Calculated properties

crystal; space group; system; method; remark; result
Sn₃As₂Se₃Te₃; C2/m, no. 12; -; DFT-PBEsol; -; E_f -0.13 eV atom⁻¹
HfCuSi (hafnium copper silicide); P6₃/mmc, no. 194; -; DFT (LDA); -; N(E) within ~0.2 eV of EF 0.325 states/eV per atom
CdHg3Pb2Si2P8; C2; -; DFT-r2SCAN; -; "crystal density 6.175 g/cm3; mean nearest-neighbour (NN) spacing 2.364 Å; a 8.229 Å; lattice constant b 11.39 Å; unit-cell edge length c 8.217 Å; β angle of the conventional unit cell 90.00 deg"
Ta7Mo; Pmmm; -; DFT (LDA); -; N(E) within ~0.2 eV of EF 1.126 states/eV per atom
Cs₂TlCl₅ (cesium thallium chloride); I4mm, no. 107; uniaxial strain ε = -1.5% along [110]; DFT (LDA); -; "mh* (harmonic average over directions) 1.595 mₑ; total energy per atom referenced to zero strain 0.363 meV atom⁻¹; tension-positive uniaxial stress -0.253 GPa"
TeOI₂; Pmmn, no. 59; -; HSEsol; -; calculated minimum vertical band gap 1.940 eV
L12 TiPd₃; Pm3̄m, no. 221; -; DFT-HSE06; -; calculated bandgap 0.00 eV
Ir-Co-Pt compound Ir₂CoPt; P4mm, no. 99; moments aligned ↑↑↓↓; DFT-r2SCAN; doubtful; energy relative to the state initialized with parallel spins 72.21 meV per Co atom
CsZnInCl₆ (cesium zinc indium chloride); P312, no. 149; -; DFT-r2SCAN; doubtful; mh* (harmonic average over directions) 2.918 mₑ
Pt-Pd-Ni compound PtPdNi₅; Imm2, no. 44; -; EAM (force field); without LO-TO splitting; highest Γ-point phonon frequency 292 cm⁻¹
Co2AuCuSn4; P-3m1; -; SG4; -; N(E) within ~0.2 eV of EF 0.602 states/eV per atom
Zn₂Ga₃AlO₈ (zinc gallium aluminum oxide); R3̄m, no. 166; strained +1.8% in shear between [11̄00] and [0001]; mBJ; doubtful; mh* (harmonic average over directions) 2.224 mₑ